binary-encounter-Bethe (BEB) theory on G0W0 levels//ωB97X-D3(BJ) predicts that gaseous Hdmamp (name: 1-dimethylamino-2-methyl-2-propanol) (remark: not checked against measurements) has a total electron-impact ionization cross section at 10 eV of 0.171 Å², a total electron-impact ionization cross section at 12 eV of 0.657 Å², a total electron-impact ionization cross section at 15 eV of 2.39 Å², a total electron-impact ionization cross section at 20 eV of 7.03 Å², a total electron-impact ionization cross section at 30 eV of 14.1 Å² and a total electron-impact ionization cross section at 50 eV of 20.2 Å².
binary-encounter-Bethe (BEB) theory on G0W0 levels//ωB97X-D3(BJ) gives gaseous GaHBr (name: bromohydridogallium) (remark: not checked against measurements) a total electron-impact ionization cross section at 10 eV of 0.182 Å², a total electron-impact ionization cross section at 12 eV of 0.772 Å², a total electron-impact ionization cross section at 15 eV of 2.22 Å², a total electron-impact ionization cross section at 20 eV of 4.31 Å², a total electron-impact ionization cross section at 30 eV of 6.62 Å² and a total electron-impact ionization cross section at 50 eV of 8.11 Å².
binary-encounter-Bethe (BEB) theory on G0W0 levels//ωB97X-D3(BJ) predicts that gaseous SnCl2(PMe3) (name: dichloro(trimethylphosphine)tin) (remark: not checked against measurements) has a total electron-impact ionization cross section at 10 eV of 0.426 Å², a total electron-impact ionization cross section at 12 eV of 1.91 Å², a total electron-impact ionization cross section at 15 eV of 5.24 Å², a total electron-impact ionization cross section at 20 eV of 11.3 Å², a total electron-impact ionization cross section at 30 eV of 19.2 Å² and a total electron-impact ionization cross section at 50 eV of 24.7 Å².
binary-encounter-Bethe (BEB) theory on G0W0 levels//ωB97X-D3(BJ) gives gaseous SbH2(NCO) (name: dihydrido(isocyanato)antimony) (remark: not checked against measurements) a total electron-impact ionization cross section at 10 eV of 0.00547 Å², a total electron-impact ionization cross section at 12 eV of 0.397 Å², a total electron-impact ionization cross section at 15 eV of 1.47 Å², a total electron-impact ionization cross section at 20 eV of 3.64 Å², a total electron-impact ionization cross section at 30 eV of 6.77 Å² and a total electron-impact ionization cross section at 50 eV of 9.25 Å².
binary-encounter-Bethe (BEB) theory on G0W0 levels//ωB97X-D3(BJ) predicts that gaseous GaH(OEt) (name: ethoxohydridogallium) (remark: not checked against measurements) has a total electron-impact ionization cross section at 10 eV of 0.223 Å², a total electron-impact ionization cross section at 12 eV of 0.680 Å², a total electron-impact ionization cross section at 15 eV of 1.81 Å², a total electron-impact ionization cross section at 20 eV of 4.25 Å², a total electron-impact ionization cross section at 30 eV of 7.71 Å² and a total electron-impact ionization cross section at 50 eV of 10.7 Å².
binary-encounter-Bethe (BEB) theory on G0W0 levels//ωB97X-D3(BJ) gives gaseous Ni(EtCp)F (name: (ethylcyclopentadienyl)fluoronickel) (remark: not checked against measurements) a total electron-impact ionization cross section at 10 eV of 0.190 Å², a total electron-impact ionization cross section at 12 eV of 0.730 Å², a total electron-impact ionization cross section at 15 eV of 2.42 Å², a total electron-impact ionization cross section at 20 eV of 6.35 Å², a total electron-impact ionization cross section at 30 eV of 12.6 Å² and a total electron-impact ionization cross section at 50 eV of 18.6 Å².
binary-encounter-Bethe (BEB) theory on G0W0 levels//ωB97X-D3(BJ) gives gaseous RuMeCl (name: chloro(methyl)ruthenium) (remark: not checked against measurements; a ground state's spin is unsure) a total electron-impact ionization cross section at 10 eV of 0.0970 Å², a total electron-impact ionization cross section at 12 eV of 0.804 Å², a total electron-impact ionization cross section at 15 eV of 2.64 Å², a total electron-impact ionization cross section at 20 eV of 5.71 Å², a total electron-impact ionization cross section at 30 eV of 9.58 Å² and a total electron-impact ionization cross section at 50 eV of 12.4 Å².
binary-encounter-Bethe (BEB) theory on G0W0 levels//ωB97X-D3(BJ) predicts that gaseous ReO2 (name: rhenium dioxide) (remark: not checked against measurements) has a total electron-impact ionization cross section at 10 eV of 0.0127 Å², a total electron-impact ionization cross section at 12 eV of 0.243 Å², a total electron-impact ionization cross section at 15 eV of 1.07 Å², a total electron-impact ionization cross section at 20 eV of 2.91 Å², a total electron-impact ionization cross section at 30 eV of 5.32 Å² and a total electron-impact ionization cross section at 50 eV of 7.42 Å².